crystal & case & functional & remark & ⁷¹Ga quadrupolar coupling constant C_Q [MHz] \\
\hline
a-InGaZnO4 (cooling rate 3 K/ps) & Ga atom (bonded to 4 O; 2.72 Å from the defect) at interstitial H (charge -1; as a hydroxyl; nearest metals Ga at 2.4 Å, In at 2.6 Å, Ga at 2.7 Å, Ga at 2.9 Å and Zn at 3.1 Å) & HSE06 on r2SCAN geometries & such values missed their lab check; a learned potential made the glass; metals trap two of the electrons, and in HSE06 such forms are almost never as stable as charge +1 & -30.9 \\